Calculated properties

Crystal  System  Method  Remark  Reaction energy before product desorption, relative to the separated reactants [eV]
amorphous HfO2 with 6.7 OH per nm²  reaction O-H* + Hf(NMe2)4 → O-Hf(NMe2)3* + HNMe2 (Hf(NMe2)4 = tetrakis(dimethylamido)hafnium) at a full inhibitor layer of pinacolborane (bound by HBpin + H* → BC6H12O2* + H2; 3.3 per nm²), less one molecule per cell,, 1.19 nm² cell  ωB97M-V//r2SCAN+rVV10  not checked against measurements; a surface atom is drawn up, over an unknown barrier; one patch of a glass that a learned potential made  0.88